Crystal & Space group & System & Method & Remark & Result & expt. \\
\hline
ordered Mg$_{0.5}$Zn$_{0.5}$S & I$\bar{4}$2d & at 2 GPa & DFT (PBEsol) & - & atomic volume 20.3 A^3/atom & - \\
LaPt$_{2}$Cu$_{2}$ & P4/mmm & - & DFT (r2SCAN) & without LO-TO splitting & ω$_{max}$(Γ) 240 cm^-1 & - \\
Sr$_{2}$OBr$_{2}$ & Ibam & - & DFT (r2SCAN) & - & mean clamped-ion dielectric constant 3.196; isotropically averaged refractive index n(λ → ∞) 1.788 & - \\
RuCuAl$_{2}$ & Cm & lattice fixed to that of NiCuAl$_{2}$ & optB86b-vdW & - & density of states within about 0.2 eV of the Fermi energy 0.372 states/eV per atom; mean magnitude of the group velocity on the Fermi surface 4.422 10⁵ m/s & - \\
LaSc5N6 & P-3m1 & - & BEEF-vdW & - & atomic volume 12.6 A^3/atom & - \\
CuPt$_{2}$Zn & I$\bar{4}$m2 & - & DFT (PBEsol) & - & elastic stiffness constant C$_{13}$ 189.2 GPa; elastic stiffness constant C$_{33}$ 264.9 GPa; elastic stiffness constant C$_{44}$ 58.61 GPa; ħω_p (directional average) 5.295 eV; Drude ħω_p (ab-plane component) 5.141 eV; Drude plasma frequency for light polarized along c 5.591 eV & - \\
Pb$_{2}$AlNbO$_{6}$ & Pmm2 & - & DFT (PBEsol) & doubtful & effective mass of electrons 1.03 m₀ & - \\
antimony trioxide (Sb$_{2}$O$_{3}$) & P2$_{1}$/c & - & TASK & - & calculated band gap 3.45 eV & Sb2O3 (phase not stated): band gap = 4.2 eV \\
MgY$_{4}$Se$_{7}$ & Cm & - & AM05 & - & effective mass of electrons 0.52 m₀ & - \\
Ca3ZnO4 & Cmmm & - & hybrid DFT (HSE06) & - & calculated minimum direct band gap 4.614 eV & - \\
Rb$_{2}$MnCl$_{4}$Br$_{2}$ & I4/mmm & lattice fixed to that of K$_{2}$MnCl$_{4}$Br$_{2}$ & DFT (r2SCAN) & - & lowest zone-center optical phonon frequency (negative if imaginary) 39.72 cm^-1 & - \\
AgAlSnTe$_{2}$S$_{2}$ & C2 & - & r2SCAN+rVV10 & doubtful: it includes the strain energy of another functional's geometry & energy relative to the composition-weighted average of AgAlSnTe$_{4}$ and AgAlSnS$_{4}$ in their I$\bar{4}$ forms 20.75 meV/atom & - \\